B diffusion along the coincidence interface of Rh(111) with TiN(001), 16:11 surface unit cells, twist angle 4.3°, in-plane strain in TiN of 2.4% and -0.8% by RPBE (remark: the same calculation in r2SCAN missed its lab check; an idealized interface) => activation energy including any defect formation (along [-101]) 1.85 eV, activation energy including any defect formation (along [1-21]) 1.85 eV, activation energy in the easiest direction minus the bulk's -0.20 eV, activation energy in the easiest direction minus the bulk's, plus the segregation energy -1.23 eV
Ag interface diffusion at the Cu(111) ∥ α-quartz SiO2(0001) CSL interface (O-terminated), 4:1 surface unit cells, twist angle 0°, in-plane strain in SiO2 of 2.8% and 2.8% by GGA-PBEsol (remark: the same calculation in r2SCAN missed its lab check; an idealized interface) => activation energy including any defect formation (along [-101]) 1.49 eV, activation energy including any defect formation (along [1-21]) 1.49 eV, activation energy in the easiest direction minus the bulk's -0.43 eV, activation energy in the easiest direction minus the bulk's, plus the segregation energy -0.85 eV
C diffusion in bulk bcc Ta by RPBE (remark: the same calculation in r2SCAN missed its lab check) => activation energy including any defect formation 1.52 eV
S diffusion along the Σ27 (115)[1-10] symmetric tilt grain boundary in fcc Cu by RPBE (remark: the same calculation in r2SCAN missed its lab check) => activation energy including any defect formation (along [1-10]) 0.61 eV, activation energy including any defect formation (along [55-2]) 0.96 eV, activation energy in the easiest direction minus the bulk's -0.67 eV, activation energy in the easiest direction minus the bulk's, plus the segregation energy -0.94 eV
in-plane Al diffusion along the coincidence interface between Rh(111) and Si-terminated 3C-SiC(111), 4:3 surface unit cells, twist angle 30°, in-plane strain in SiC of 0.7% and 0.7% by GGA-PBEsol (remark: the same calculation in r2SCAN missed its lab check; an idealized interface) => activation energy including any defect formation (along [-101]) 3.35 eV, activation energy including any defect formation (along [1-21]) 3.35 eV, activation energy in the easiest direction minus the bulk's -0.46 eV, activation energy in the easiest direction minus the bulk's, plus the segregation energy -0.54 eV
tungsten diffusing along a symmetric Σ3 (111)[1-10] tilt grain boundary in BCC molybdenum by GGA-PBEsol (remark: the same calculation in r2SCAN missed its lab check) => activation energy including any defect formation (along [1-10]) 2.42 eV, activation energy including any defect formation (along [11-2]) 2.42 eV, activation energy in the easiest direction minus the bulk's -2.05 eV, activation energy in the easiest direction minus the bulk's, plus the segregation energy -2.05 eV
interfacial diffusion of Nb at the Cu(111)/β-Si3N4(0001) coincidence interface, 9:1 surface unit cells, twist angle 0°, in-plane strain in Si3N4 of -0.3% and -0.3% by r²SCAN (remark: this method missed its lab check; an idealized interface) => activation energy including any defect formation (along [-101]) 1.57 eV, activation energy including any defect formation (along [1-21]) 1.57 eV
Co diffusion along the coincidence interface of Ru(0001) with β-Si3N4(0001), 25:3 surface unit cells, twist angle 30°, in-plane strain in Si3N4 of 2.6% and 2.6% by RPBE (remark: the same calculation in r2SCAN missed its lab check; an idealized interface) => activation energy including any defect formation (along [2-1-10]) 3.02 eV, activation energy including any defect formation (along [01-10]) 3.02 eV, activation energy in the easiest direction minus the bulk's -1.57 eV, activation energy in the easiest direction minus the bulk's, plus the segregation energy -2.22 eV